Computed values

According to HSE06, Sr$_{3}$SnTe$_{4}$ (Pmm2) (under uniaxial strain of -1% in the [001] direction) has a calculated smallest direct gap of 1.274 eV, an energy relative to the unstrained cell of 0.486 meV/atom and a uniaxial stress, positive in tension of -0.408 GPa.